DFT results

Task: estimate the PBEsol on HSE06 geometries result for In on Hf's site (charge +1; 0.6 Å into the amorphous HfO2 from the interface; nearest its centre are In at 0.0 Å, O at 2.0 Å and O at 2.0 Å) in a stack of amorphous InGaZn4O7 with an amorphous HfO2 overlayer (remark: atoms' shifts narrowly missed their lab check; one small model of the interface; includes a wider rearrangement of the stack).
Answer: defect-induced O 1s core-level binding energy shift (initial-state approximation, single atom at 2.0 Å from the defect centre, lower-valued of 2 groups there) -0.15 eV, initial-state contribution to the defect-induced O 1s binding-energy shift ΔEB of an individual atom 2.0 Å from the defect center (algebraically higher of 2 distinct shifts at that distance) -0.07 eV, defect-induced O 1s core-level binding energy shift (initial-state approximation, single atom at 2.1 Å from the defect centre, lower-valued of 2 groups there) 0.05 eV, initial-state contribution to the defect-induced O 1s binding-energy shift ΔEB of an individual atom 2.1 Å from the defect center (algebraically higher of 2 distinct shifts at that distance) 2.72 eV, defect-induced initial-state O 1s core-level shift for one atom 2.2 Å from the defect center 0.19 eV and defect-induced initial-state O 1s core-level shift for one atom 2.8 Å from the defect center 1.65 eV

Q: What does PBEsol on HSE06 geometries give for a Si dangling bond (backed by two Si and one O) with P in place of the Si (charge -2; 0.5 Å into the Si from the interface; nearest its centre are P at 0.0 Å, Si at 2.2 Å and Si at 2.2 Å) in a stack of Al2O3 film on the Si(001) substrate (remark: atoms' shifts narrowly missed their lab check; one small model of the interface; includes a wider rearrangement of the stack; the defect has rebonded away from its first site)?
A: The initial-state contribution to the defect-induced O 1s binding-energy shift ΔEB of an individual atom 3.6 Å from the defect center (algebraically higher of 2 distinct shifts at that distance) is -0.50 eV, the defect-induced initial-state Si 2p core-level shift for one atom 3.7 Å from the defect center is -0.32 eV, the defect-induced initial-state Si 2p core-level shift for one atom 3.8 Å from the defect center is -0.46 eV, the defect-induced initial-state Al 2p core-level shift for one atom 3.8 Å from the defect center is -0.17 eV, the defect-induced O 1s core-level binding energy shift (initial-state approximation, single atom at 3.9 Å from the defect centre, lower-valued of 2 groups there) is -0.41 eV and the initial-state contribution to the defect-induced O 1s binding-energy shift ΔEB of an individual atom 3.9 Å from the defect center (algebraically higher of 2 distinct shifts at that distance) is -0.28 eV.

Task: estimate the PBEsol on HSE06 geometries result for a Si dangling bond (backed by three O) (charge 0; spin moment 1 μB; 1.2 Å into the amorphous SiO2 from the interface; nearest its centre are Si at 0.0 Å, O at 1.6 Å and O at 1.6 Å) in a stack of Si(111) with an overlayer of SiO2 (model 2) (remark: atoms' shifts narrowly missed their lab check; one small model of the interface).
Answer: defect-induced initial-state O 1s core-level shift for one atom 3.1 Å from the defect center 0.04 eV, defect-induced initial-state Si 2p core-level shift for one atom 3.2 Å from the defect center 0.02 eV, defect-induced initial-state O 1s core-level shift for one atom 3.4 Å from the defect center -0.01 eV, defect-induced initial-state O 1s core-level shift for one atom 3.5 Å from the defect center 0.00 eV, defect-induced initial-state Si 2p core-level shift for one atom 3.6 Å from the defect center 0.01 eV and defect-induced initial-state O 1s core-level shift for one atom 3.7 Å from the defect center 0.01 eV

Q: What does PBEsol on HSE06 geometries give for interstitial H (charge +1; 5.6 Å into the monoclinic HfO2 from the interface; nearest its centre are H at 0.0 Å, O at 1.0 Å and O at 2.1 Å) in a stack of monoclinic HfO2(001) on amorphous SiO2 (remark: atoms' shifts narrowly missed their lab check; one small model of the interface)?
A: The initial-state contribution to the defect-induced O 1s binding-energy shift ΔEB of an individual atom 3.1 Å from the defect center (algebraically higher of 2 distinct shifts at that distance) is 0.31 eV, the defect-induced initial-state O 1s core-level shift for one atom 3.3 Å from the defect center is 0.18 eV, the defect-induced initial-state Hf 4f core-level shift for one atom 3.3 Å from the defect center is 0.18 eV and the defect-induced initial-state Hf 4f core-level shift for one atom 3.4 Å from the defect center is 0.21 eV.

Q: What does PBEsol on HSE06 geometries give for an N vacancy (charge +1; 0.4 Å into the amorphous Si4O5N2 from the interface; nearest its centre are O at 0.1 Å, Si at 1.6 Å and Si at 1.8 Å) in a stack of Si4O5N2 film on the Si(001) substrate (remark: atoms' shifts narrowly missed their lab check; one small model of the interface; atoms move off their sites)?
A: The defect-induced initial-state O 1s core-level shift for one atom 0.1 Å from the defect center is 2.17 eV, the defect-induced initial-state Si 2p core-level shift for one atom 1.6 Å from the defect center is 1.27 eV, the defect-induced initial-state Si 2p core-level shift for one atom 1.8 Å from the defect center is 1.23 eV, the defect-induced initial-state Si 2p core-level shift for one atom 1.9 Å from the defect center is 1.08 eV, the defect-induced initial-state N 1s core-level shift for one atom 2.4 Å from the defect center is 0.82 eV and the defect-induced initial-state N 1s core-level shift for one atom 2.6 Å from the defect center is 0.69 eV.

Q: What does PBEsol on HSE06 geometries give for a Si dangling bond (backed by two Si and one O) with B in place of the Si (charge 0; 1.0 Å into the Si from the Si/SiO2 interface at the channel's lower face; nearest its centre are B at 0.0 Å, O at 1.4 Å and Si at 2.1 Å) in a stack of Si(001) channel with La-doped HfO2/SiO2 as gate dielectric (remark: atoms' shifts narrowly missed their lab check; one small model of the interface)?
A: The defect-induced initial-state O 1s core-level shift for one atom 4.2 Å from the defect center is 0.01 eV.

Task: estimate the PBEsol on HSE06 geometries result for an O vacancy with added 2 H (charge +4; 6.2 Å into the amorphous InGa3Zn2O8 from the interface; nearest its centre are O at 1.4 Å, H at 1.6 Å and H at 2.2 Å) in a stack of amorphous InGa3Zn2O8 with an amorphous HfO2 overlayer (remark: atoms' shifts narrowly missed their lab check; one small model of the interface; includes a wider rearrangement of the stack; atoms move off their sites; the passivant doesn't stay bonded at the defect).
Answer: defect-induced initial-state O 1s core-level shift for one atom 1.4 Å from the defect center 0.73 eV, defect-induced initial-state O 1s core-level shift for one atom 2.4 Å from the defect center 0.64 eV, defect-induced initial-state Ga 2p core-level shift for one atom 2.5 Å from the defect center 0.46 eV, defect-induced initial-state Ga 2p core-level shift for one atom 2.6 Å from the defect center 0.98 eV, defect-induced initial-state O 1s core-level shift for one atom 2.6 Å from the defect center 1.02 eV and defect-induced initial-state Zn 2p core-level shift for one atom 2.7 Å from the defect center 0.48 eV

Q: What does PBEsol on HSE06 geometries give for an O vacancy (charge +2; 0.2 Å into the amorphous InGa3Zn2O8 from the interface; nearest its centre are O at 1.9 Å, O at 2.2 Å and Al at 2.2 Å) in a stack of amorphous InGa3Zn2O8 with an amorphous Al2O3 overlayer (remark: atoms' shifts narrowly missed their lab check; one small model of the interface; includes a wider rearrangement of the stack)?
A: The defect-induced initial-state O 1s core-level shift for one atom 1.9 Å from the defect center is 0.01 eV, the defect-induced initial-state O 1s core-level shift for one atom 2.2 Å from the defect center is 0.36 eV, the defect-induced initial-state Al 2p core-level shift for one atom 2.2 Å from the defect center is 0.22 eV, the defect-induced initial-state Al 2p core-level shift for one atom 2.4 Å from the defect center is 0.20 eV, the defect-induced initial-state Ga 2p core-level shift for one atom 2.4 Å from the defect center is 0.34 eV and the defect-induced initial-state O 1s core-level shift for one atom 2.5 Å from the defect center is 0.38 eV.

Q: What does PBEsol on HSE06 geometries give for an O dangling bond (backed by one Si) (charge -1; 5.5 Å into the amorphous SiO2 from the interface; nearest its centre are O at 0.0 Å, Si at 1.5 Å and O at 2.7 Å) in a stack of SiO2-capped Si0.5Ge0.5(001) pseudomorphically strained to silicon (remark: atoms' shifts narrowly missed their lab check; one small model of the interface; the alloy is an ordered stand-in)?
A: The defect-induced initial-state O 1s core-level shift for one atom 0.0 Å from the defect center is -4.05 eV, the defect-induced initial-state Si 2p core-level shift for one atom 1.5 Å from the defect center is -2.50 eV, the change in O 1s binding energy on introducing the defect (initial-state model, single-atom value, 3rd highest among 3 kinds of site 2.7 Å from the defect centre) is -1.50 eV, the initial-state O 1s core-electron binding energy shift (ΔCEBE) induced by the defect on one atom lying 2.7 Å from its centre, the 2nd of 3 classes at that radius from highest to lowest value is -1.44 eV, the initial-state O 1s BE shift due to the defect for the atom with the highest of 3 distinct values 2.7 Å from its center is -1.35 eV and the defect-induced initial-state O 1s core-level shift for one atom 3.0 Å from the defect center is -1.24 eV.

Q: What does PBEsol on r2SCAN geometries give for an O vacancy (3.8 Å into the amorphous Al2O3 from the electrode's outer plane; nearest its centre are O at 1.5 Å, Al at 1.9 Å and Al at 2.2 Å) in a stack of W(110)/amorphous Al2O3/W(110) with an excess of 6.2 O atoms nm⁻² (remark: atoms' shifts narrowly missed their lab check; one small model of the interface; the stack has a lower, rebuilt form; includes a wider rearrangement of the stack; a lower structure may be missing)?
A: The defect-induced initial-state O 1s core-level shift for one atom 1.5 Å from the defect center is 1.00 eV, the defect-induced initial-state Al 2p core-level shift for one atom 1.9 Å from the defect center is 0.37 eV, the defect-induced initial-state Al 2p core-level shift for one atom 2.2 Å from the defect center is 0.53 eV, the defect-induced initial-state Al 2p core-level shift for one atom 2.3 Å from the defect center is 0.77 eV, the defect-induced initial-state O 1s core-level shift for one atom 2.5 Å from the defect center is 0.10 eV and the defect-induced O 1s core-level binding energy shift (initial-state approximation, single atom at 2.6 Å from the defect centre, lower-valued of 2 groups there) is 0.62 eV.

Task: estimate the PBEsol on HSE06 geometries result for an O vacancy (charge +2; 3.5 Å into the amorphous La2O3 from the interface; nearest its centre are O at 2.2 Å, O at 2.4 Å and La at 2.6 Å) in a stack of amorphous HfO2 with an amorphous La2O3 overlayer (remark: atoms' shifts narrowly missed their lab check; one small model of the interface; includes a wider rearrangement of the stack).
Answer: defect-induced initial-state O 1s core-level shift for one atom 4.1 Å from the defect center 0.10 eV and defect-induced initial-state O 1s core-level shift for one atom 4.3 Å from the defect center 0.16 eV

Q: What does PBEsol on HSE06 geometries give for an O vacancy (charge +2; 4.6 Å into the amorphous SiO2 from the interface; nearest its centre are O at 2.5 Å, O at 2.8 Å and Si at 3.2 Å) in a stack of SiO2 film on (1-100)-oriented 4H-SiC (remark: atoms' shifts narrowly missed their lab check; one small model of the interface; atoms move off their sites)?
A: The defect-induced initial-state O 1s core-level shift for one atom 2.5 Å from the defect center is 1.33 eV, the defect-induced initial-state O 1s core-level shift for one atom 2.8 Å from the defect center is 0.81 eV, the defect-induced initial-state Si 2p core-level shift for one atom 3.2 Å from the defect center is 1.52 eV, the defect-induced initial-state O 1s core-level shift for one atom 3.2 Å from the defect center is 1.09 eV, the defect-induced O 1s core-level binding energy shift (initial-state approximation, single atom at 3.4 Å from the defect centre, lower-valued of 2 groups there) is 0.99 eV and the initial-state contribution to the defect-induced O 1s binding-energy shift ΔEB of an individual atom 3.4 Å from the defect center (algebraically higher of 2 distinct shifts at that distance) is 1.79 eV.

Q: What does PBEsol on HSE06 geometries give for an O vacancy (charge 0; 3.7 Å into the amorphous Al2O3 from the interface; nearest its centre are Al at 1.5 Å, Al at 1.6 Å and Al at 1.8 Å) in a stack of amorphous SiO2 with an amorphous Al2O3 overlayer (remark: atoms' shifts narrowly missed their lab check; one small model of the interface)?
A: The defect-induced initial-state O 1s core-level shift for one atom 3.0 Å from the defect center is -0.11 eV, the defect-induced initial-state O 1s core-level shift for one atom 3.1 Å from the defect center is -0.03 eV, the defect-induced initial-state Al 2p core-level shift for one atom 3.4 Å from the defect center is 0.10 eV and the defect-induced initial-state O 1s core-level shift for one atom 3.5 Å from the defect center is 0.01 eV.

Task: estimate the PBEsol on HSE06 geometries result for an O vacancy (charge +2; 0.4 Å into the amorphous Al2O3 from the interface; nearest its centre are O at 1.8 Å, Zn at 1.9 Å and Al at 2.4 Å) in a stack of amorphous Al2O3 on amorphous In3GaZn2O8 (remark: atoms' shifts narrowly missed their lab check; one small model of the interface; includes a wider rearrangement of the stack).
Answer: defect-induced initial-state O 1s core-level shift for one atom 1.8 Å from the defect center 0.21 eV, defect-induced initial-state Zn 2p core-level shift for one atom 1.9 Å from the defect center 0.42 eV, defect-induced initial-state Al 2p core-level shift for one atom 2.4 Å from the defect center 0.47 eV, defect-induced initial-state O 1s core-level shift for one atom 2.5 Å from the defect center 0.52 eV, defect-induced initial-state Zn 2p core-level shift for one atom 2.6 Å from the defect center 0.18 eV and defect-induced O 1s core-level binding energy shift (initial-state approximation, single atom at 2.7 Å from the defect centre, lower-valued of 2 groups there) 0.28 eV

Task: estimate the PBEsol on HSE06 geometries result for interstitial H (charge +1; 4.9 Å into the amorphous Hf0.5Zr0.5O2 from the SiO2/Hf0.5Zr0.5O2 interface nearest the channel's upper face; nearest its centre are H at 0.0 Å, O at 1.0 Å and O at 1.8 Å) in a stack of Hf0.5Zr0.5O2-on-SiO2 dielectric stack on the (001) surface of silicon (remark: atoms' shifts narrowly missed their lab check; one small model of the interface).
Answer: defect-induced initial-state O 1s core-level shift for one atom 1.0 Å from the defect center 1.26 eV, defect-induced initial-state O 1s core-level shift for one atom 1.8 Å from the defect center 0.25 eV, defect-induced initial-state O 1s core-level shift for one atom 2.3 Å from the defect center 0.17 eV, defect-induced initial-state Hf 4f core-level shift for one atom 2.4 Å from the defect center 0.15 eV, defect-induced initial-state O 1s core-level shift for one atom 2.6 Å from the defect center 0.09 eV and defect-induced initial-state Hf 4f core-level shift for one atom 2.6 Å from the defect center 0.13 eV

Task: estimate the PBEsol on r2SCAN geometries result for interstitial O (1.1 Å outside the electrode's outer plane; nearest its centre are O at 0.0 Å, Al at 1.9 Å and Mo at 2.1 Å) in a stack of Mo(110)/amorphous Al2O3/Mo(110) with an excess of 6.2 O atoms nm⁻² (remark: atoms' shifts narrowly missed their lab check; one small model of the interface; the stack has a lower, rebuilt form).
Answer: defect-induced O 1s core-level binding energy shift (initial-state approximation, single atom at 2.7 Å from the defect centre, lower-valued of 2 groups there) -0.48 eV, initial-state contribution to the defect-induced O 1s binding-energy shift ΔEB of an individual atom 2.7 Å from the defect center (algebraically higher of 2 distinct shifts at that distance) -0.24 eV, defect-induced initial-state Mo 3d core-level shift for one atom 3.0 Å from the defect center 0.13 eV, defect-induced initial-state O 1s core-level shift for one atom 3.1 Å from the defect center -0.11 eV, defect-induced initial-state O 1s core-level shift for one atom 3.4 Å from the defect center 0.20 eV and defect-induced initial-state Mo 3d core-level shift for one atom 3.4 Å from the defect center 0.00 eV